Computed values

Crystal, System, Functional, Remark, Result
fluorinated (111)-oriented bixbyite Y₂O₃ surface with 3.1 μ-F per nm², "S atom (in C2H5S; bonded to C, and to 3 Y of the surface) of reacted EtSH (split into C2H5S (on Y) and H (on O)), coverage = 0.52/nm2", PBEsol ΔSCF on r2SCAN+rVV10 geometries, "its lab check passed, but had no case like this; other products may be lower", "E_B(S 2p3/2) (adsorbate-free surface E_vac = 0, calibrated to one experimental line) 166.26 eV"
clean NiSi(010) surface (indexed in Pnma with b as the shortest axis), "S atom (bonded to H and C, and to Ni of the surface) of intact adsorbed BuSH, coverage = 0.89/nm2", r2SCAN ΔSCF on r2SCAN+rVV10 geometries, "its lab check passed, but had no case like this; the thin slab distorts; the surface is metastable, as it has a lower form; at best metastable, as a reacted form is lower", "S 2p3/2 core-level binding energy (CLBE, Fermi-level reference, aligned to one measured peak) 163.68 eV"
bare Cu(100), "S atom (bonded to 2 H, and to Cu of the surface) of intact adsorbed H2S, coverage 0.99 per nm²", RPBE ΔSCF on r2SCAN+rVV10 geometries, -, "S 2p3/2 core-level binding energy (CLBE, Fermi-level reference, aligned to one measured peak) 164.08 eV"